Computed values

With PBEsol, we obtain for the band of the torsion of CH3 bonded to N (the lower in wavenumber of 2 such; one mode per cell) at the reacting site after the step N-H* + HfCp(NMe2)3 → N-Hf(C5H5)(NMe2)2* + HNMe2 on (0001) surface of β-Si3N4 bearing 6.0 NH2 and 6.0 NH per square nanometer (1.5 nm² per periodic cell) (remark: not checked against measurements; the product may have lower forms; less sure, as it couples to atoms that were held) an infrared intensity (per cell, field normal to the surface) of 0.0 km/mol.
Calculations on the band of the C-H stretch of CH bonded to two C (5 modes per cell) at the reacting site after the step O-H* + SiPh(OMe)3 → O-SiPh(OMe)2* + MeOH on α-cristobalite SiO2(101) with 4.9 single silanols per nm² (1.6 nm² cell) with rev-vdW-DF2 (remark: not checked against measurements; the product may have lower forms) yield an infrared intensity (per cell, field normal to the surface) of 16 km/mol.
Calculations on the band of the wag of SiH2 bonded to Cl and O (mixed with the scissor of SiH2 bonded to Cl and O; bend of OH bonded to two Al; one mode per cell) at the reacting site after the step O-H* + SiH2Cl2 → O-SiH2Cl* + HCl on hydroxylated (0001) surface of α-Al2O3 at a bridging OH coverage of 15.3 nm⁻² (1.4 nm² per periodic cell) with rev-vdW-DF2 (remark: not checked against measurements; the product may have lower forms) yield an infrared intensity (per cell, field normal to the surface) of 11 km/mol.
With PBEsol, we obtain for the band of the Si-H stretch of SiH bonded to three Si (the higher in wavenumber of 2 such; 3 modes per cell) at the reacting site after the step Si-H* + SiMe3(NMe2) → Si-SiMe3* + HNMe2 on Si(111) slab with a single H atom adsorbed on every top-layer atom (1.2 nm² per periodic cell) (remark: not checked against measurements; the product may have lower forms) an infrared intensity (per cell, field normal to the surface) of 21 km/mol.
With PBEsol, we obtain for the band of the bend of CH bonded to three C (mixed with the umbrella of CH3 bonded to Si; 7 modes per cell) at the reacting site after the step C-H* + SiMe3(NMe2) → C-SiMe3* + HNMe2 on diamond(111), with one H on each top C atom (0.9 nm² cell) (remark: not checked against measurements; the product may have lower forms) an infrared intensity (per cell, field normal to the surface) of 17 km/mol.
With PBEsol, we obtain for the band of the bend of GeH bonded to three Ge (6 modes per cell) at the reacting site before the step Ge-H* + MoO2Cl2 → Ge-MoO2Cl* + HCl on H-saturated Ge(100)-2×1 (two H per dimer, one on each Ge) (1.3 nm² per periodic cell) (remark: not checked against measurements) an infrared intensity (per cell, field normal to the surface) of 0.5 km/mol.
Calculations on the band of the Mo-O stretch of O bonded to three Mg and Mo (mixed with the skeletal bend at Mg bonded to six O; one mode per cell) at the reacting site after the step O-H* + MoO2Cl2 → O-MoO2Cl* + HCl on hydroxylated MgO(111), with 13.1 bridging OH per nm² (0.9 nm² per periodic cell) with r²SCAN+rVV10 (remark: not checked against measurements; the product may have lower forms) yield an infrared intensity (per cell, field normal to the surface) of 110 km/mol.
Calculations on the band of the O-H stretch of hydrogen-bonded OH bonded to two Hf (2 modes per cell) at the reacting site before the step O-H* + SiMe3(NMe2) → O-SiMe3* + HNMe2 on hydroxylated m-HfO2(-111) (2.3 terminal OH and 2.3 μ-OH per nm²) (1.3 nm² per periodic cell) with rev-vdW-DF2 (remark: not checked against measurements) yield an infrared intensity (per cell, field normal to the surface) of 74 km/mol.